otherwise clean (001) surface of InAs in the β2(2×4) structure, reaction CH3* → CH3(g) (desorption of a radical) at a surface In atom at the trench's edge, nothing adsorbed on one neighboring As, simulation cell of 2.96 nm² by HSE06-D3(BJ)//r²SCAN+rVV10 (remark: not checked against measurements) → energy change on desorption 1.38 eV
wurtzite GaN (P63mc), P on N's site next to interstitial Be, charge +1, spin 1/2, about Cs symmetry, nucleus: P with 1 Be at 2.09 Å and 4 Ga at 2.24 to 2.26 Å, part of the defect, 2.09 Å from the atom with the most spin by DD-PBE0 on HSE06 geometries (remark: this charge is never the stable one; the isotropic part lacks core polarization) → isotropic ³¹P hyperfine coupling constant 59.7 MHz, axial hyperfine parameter b of phosphorus-31 (with A∥ = a + 2b) 6.58 MHz
Mo(CH2CHCH2)4 adsorbed on Mo(110) already carrying 9.1 O adatoms per square nanometre, simulation cell of 1.75 nm² in the surface plane by r²SCAN+rVV10//rev-vdW-DF2 (remark: the same calculation in rev-vdW-DF2 missed its lab check on clean surfaces; it binds differently on the clean surface) → shift in adsorption energy vs. the clean surface (positive if weaker) 1.19 eV
tetragonal SrTiO3(001) (SrO termination), clean at the outset, carrying 2.5 adsorbed HF per nm², lateral cell area of 1.21 nm² by HSE06//r²SCAN+rVV10 → change in the vacuum level from the unmodified surface, with potentials aligned deep in the slab 1.68 eV
H/Si(110) (H-capped everywhere but the reacting site), band of the Si-H stretch of SiH bonded to three Si (2 modes per cell) beside the reacting site before the step AsH3(g) → AsH2* + H* (at two bonded surface atoms (bare Ge and bare Ge)), lateral cell size 1.3 nm² by r²SCAN+rVV10 → intensity-weighted band centre (harmonic) 2141 cm^-1, anharmonic vibrational frequency in the Morse approximation 2061 cm^-1, ν̃_harm with H replaced by ²H 1540 cm^-1
CuAu-I ordered InGaAs2 (P-4m2), (C_As + Te_As) complex, In and Ga in alternate (001) planes (the real alloy is mostly random), charge 0, atom: C with 2 Ga at 2.00 to 2.03 Å and 2 In at 2.26 Å, part of the defect by HSE06 ΔSCF on r²SCAN geometries (remark: such values missed their lab check; one k-point can split like atoms by about 0.3 eV) → ΔEB(C 1s) relative to C_As (q = -1) 0.24 eV
zinc-blende gallium arsenide (F-43m), Ta_i center, charge +2, spin 3/2, about Td symmetry, nucleus: Ga with 4 As at 2.44 to 2.48 Å, 4.72 Å from the atom with the most spin, mean of 12 alike by HSE → Voronoi atomic spin population ρ 0.008 electrons, s contribution to the site's PAW-sphere spin magnetisation 0.001 electrons, p-orbital spin population in the atom's PAW sphere 0.001 electrons, d contribution to the site's PAW-sphere spin magnetisation 0.002 electrons
rutile titanium dioxide, (Ga_Ti + H_i) complex, charge -1, spin 1/2, about C1 symmetry, nucleus: Ga with 6 O at 1.94 to 2.03 Å, part of the defect, 3.5 Å from the atom with the most spin by HSE → ⁶⁹Ga quadrupole coupling constant -9.99 MHz, EFG asymmetry parameter η 0.46, Voronoi atomic spin population ρ 0.000 electrons
α-alumina, Ta_i center, net magnetization 0 μB (q = +3), 1 μB (q = +2), metastable geometry for q = +2 by HSE (remark: one charge is never the lowest (negative U); it has rearranged away from the named sites; such values missed their lab check) → PL FWHM (0 K, electron capture, initial charge +3) 0.66 eV, 0 K emission peak width (FWHM) for capture of a VBM hole by the +2 charge state 0.69 eV
amorphous oxide with a metal composition of In:Ga:Zn = 5:1:6, In atom (neighbours O at 2.11, 2.11, 2.12, 2.18 and 2.18 Å; nearest metal Zn at 3.02 Å; 2.19 Å from the defect) at an O vacancy (charge +2; the missing O was bonded to 2 In and 2 Zn; nearest metals Zn at 2.1 Å, In at 2.2 Å, In at 2.3 Å, Zn at 2.4 Å and Zn at 3.2 Å) by LAK ΔSCF on r²SCAN geometries (remark: not checked against measurements; a learned potential made the glass; without the cell's charged background, about 0.2 eV higher per unit of positive charge) → EB(In 3d) − ⟨EB(In 3d, defect-free film)⟩ 0.10 eV
hexagonal ruthenium (P63/mmc), Os_Ru center by RPBE on r²SCAN geometries (remark: not checked against measurements) → heat of solution of Os from bulk osmium -0.03 eV
Al-doped polar orthorhombic Hf0.25Zr0.75O2 (Pca2₁) with Al on 6.25% of cation sites and charge-compensating vacancies on 1.56% of O sites, fully relaxed, one Zr23Hf7Al2O63 SQS, uniform shift-across (SA) switching path through Pbcm, O passing through the cation planes by r²SCAN+rVV10 → mean displacement of the anion sublattice relative to the cation sublattice 0.776 Å, Z* of an anion averaged over its travel -2.01 e